| Compound | Symmetry | Theory | Result | lab value |
|---|---|---|---|---|
| Mg2Co3O8 | P-1, triclinic | r²SCAN+U and HSE06 | optical dielectric constant 6.34; ionic contribution to the dielectric constant 5.68; optical index n 2.52; optical birefringence 0.824; reflectivity below the band gap 0.186; high-frequency polarizability α∞ 19.2 Å³ per formula unit | - |
| tetragonal Ruddlesden-Popper Sr3Hf2O7 | I4/mmm | HSE06 | optical dielectric constant 3.69; optical index n 1.92; optical birefringence 0.010; reflectivity below the band gap 0.100; high-frequency polarizability α∞ 19.9 Å³ per formula unit | - |
| CaSn3Te4 | Cmmm, orthorhombic | HSE06 | optical dielectric constant 22.8; optical index n 4.78; optical birefringence 0.259; reflectivity below the band gap 0.428; high-frequency polarizability α∞ 53.9 Å³ per formula unit | - |
| AuO | P2_1/c, monoclinic | HSE06 | optical dielectric constant 8.19; optical index n 2.86; optical birefringence 0.638; reflectivity below the band gap 0.233; high-frequency polarizability α∞ 4.97 Å³ per formula unit | - |
| Ba2GeO4 | P2_1/c, monoclinic | HSE06 | optical dielectric constant 3.32; optical index n 1.82; optical birefringence 0.042; reflectivity below the band gap 0.085; high-frequency polarizability α∞ 12.4 Å³ per formula unit | Ba2GeO4 (orthorhombic, Pnma): refractive index = 1.87 (at 589 nm, greatest principal value) |
| Mg4Te3Se | P-4m2, tetragonal | r²SCAN and r²SCAN+rVV10 | optical dielectric constant 4.83; ionic contribution to the dielectric constant 2.32; optical index n 2.20; optical birefringence 0.007; reflectivity below the band gap 0.140; high-frequency polarizability α∞ 33.6 Å³ per formula unit | - |
| Ca2YW2O8(AsO4) | I4_1/a, tetragonal | HSE06 | optical dielectric constant 3.56; optical index n 1.89; optical birefringence 0.020; reflectivity below the band gap 0.094; high-frequency polarizability α∞ 24.7 Å³ per formula unit | refractive index = 1.87 (paraniite-(Y), single crystal, at 589 nm, in the basal plane) |
| YSiSe3 | P2_1/c, monoclinic | HSE06 | optical dielectric constant 7.03; optical index n 2.65; optical birefringence 0.038; reflectivity below the band gap 0.205; high-frequency polarizability α∞ 19.5 Å³ per formula unit | - |
| ZnInAlSe4 | I-4, tetragonal | HSE06 | optical dielectric constant 6.08; optical index n 2.47; optical birefringence 0.031; reflectivity below the band gap 0.179; high-frequency polarizability α∞ 26.5 Å³ per formula unit | - |
| Gd2V2O7 | Fd-3m, cubic | HSE06 | optical dielectric constant 5.63; optical index n 2.37; optical birefringence 0.000; reflectivity below the band gap 0.166; high-frequency polarizability α∞ 18.6 Å³ per formula unit | - |
| K2P2S6 | Immm, orthorhombic | HSE06 | optical dielectric constant 3.86; optical index n 1.97; optical birefringence 0.224; reflectivity below the band gap 0.106; high-frequency polarizability α∞ 29.3 Å³ per formula unit | - |
| BaTiV2O8 | P-3m1, trigonal | r²SCAN | optical dielectric constant 4.26; ionic contribution to the dielectric constant 15.9; optical index n 2.06; optical birefringence 0.139; reflectivity below the band gap 0.120; high-frequency polarizability α∞ 23.2 Å³ per formula unit | - |